Q: What does MACE-MPA-0 (machine-learned potential) give for rhombohedral PtAu [R3̄m]?
A: The E_f is 0.03 eV per atom.

Q: What does LDA+SOC give for Hf replacing Ta (Hf_Ta) in orthorhombic YTaSi₂ [Pmc2₁] (25% Hf)?
A: The density of states within about 0.4 eV of the Fermi energy is 0.369 states/eV per atom.